Task: estimate the MACE-MPA-0 (machine-learned potential) result for HfZrLi2 [P4mm] (remark: without LO-TO splitting).
Answer: highest zone-center phonon frequency 304 cm-1

Task: estimate the CHGNet 0.3.0 (machine-learned potential) result for Na₂GeN₂ [No. 139] (remark: without LO-TO splitting).
Answer: highest zone-center phonon frequency 836 cm-1

Q: What does rVV10 give for titanium nitride bromide (TiNBr) [No. 166] (constrained to the ZrNBr lattice) (remark: without LO-TO splitting)?
A: The highest zone-center phonon frequency is 688 cm-1.

Task: estimate the HSE06 hybrid DFT result for Nb₂CoIr₃ [No. 166] (remark: doubtful: the cell isn't fully relaxed; without LO-TO splitting).
Answer: highest zone-center phonon frequency 354 cm-1

Task: estimate the DFT (PBEsol) result for ordered CdS₀.₂₅Se₀.₇₅ [No. 31] (under an applied pressure of 3 GPa) (remark: without LO-TO splitting).
Answer: highest zone-center phonon frequency 290 cm-1

Q: What does SevenNet-0 (machine-learned potential) give for CoCuPd₈ [No. 65] (under an applied pressure of 6 GPa) (remark: without LO-TO splitting)?
A: The highest zone-center phonon frequency is 234 cm-1.

Task: estimate the PET-OMat-S (machine-learned potential) result for Cu3MoN4 [Pmn21] (remark: without LO-TO splitting).
Answer: highest zone-center phonon frequency 729 cm-1

Task: estimate the DFT (PBEsol) result for Mg₃RhGa₂ [No. 71] ([100] axis strained uniaxially by +2%) (remark: without LO-TO splitting).
Answer: highest zone-center phonon frequency 297 cm-1